Computed values

Q: What does DFT (r2SCAN) give for BaNb5O8 (#83)?
A: The Nb–O nearest-neighbor distance is 2.06 Å and the Ba–O nearest-neighbor distance is 2.90 Å.

Task: estimate the DFT (r2SCAN) result for La2MgPtO6 (P21/c).
Answer: Pt–O nearest-neighbor distance 2.02 Å, Mg–O nearest-neighbor distance 2.05 Å and La–O nearest-neighbor distance 2.41 Å

Q: What does r2SCAN+U+rVV10 give for V3IBr7 (#8)?
A: The V–Br nearest-neighbor distance is 2.51 Å and the V–I nearest-neighbor distance is 2.79 Å.

Q: What does r2SCAN+U+rVV10 give for Ni(OH)F (R3m)?
A: The O–H nearest-neighbor distance is 0.97 Å, the H–F nearest-neighbor distance is 1.71 Å and the Ni–O nearest-neighbor distance is 1.99 Å.

Q: What does DFT (r2SCAN) give for Sc2WO6 (#136)?
A: The W–O nearest-neighbor distance is 1.92 Å and the Sc–O nearest-neighbor distance is 2.09 Å.

Task: estimate the DFT (r2SCAN) result for Ta4SiC2 (Cmcm).
Answer: Ta–C nearest-neighbor distance 2.14 Å and Ta–Si nearest-neighbor distance 2.51 Å

Task: estimate the DFT (r2SCAN) result for Hf2CuSb3 (#115).
Answer: Cu–Sb nearest-neighbor distance 2.76 Å and Hf–Sb nearest-neighbor distance 2.92 Å

Q: What does DFT (r2SCAN) give for Sr2LaTa3O11 (Immm)?
A: The Ta–O nearest-neighbor distance is 1.86 Å, the Sr–O nearest-neighbor distance is 2.49 Å and the La–O nearest-neighbor distance is 2.61 Å.